{"formula": "RbNa4CuO2Se", "sg": "P4/mmm", "xc": "DFT (LDA)", "ΔHf [eV atom⁻¹]": -1.2}
{"formula": "GaAl3P3Sb", "sg": "Cm", "xc": "DFT (r2SCAN)", "volume [Å³/atom]": 23}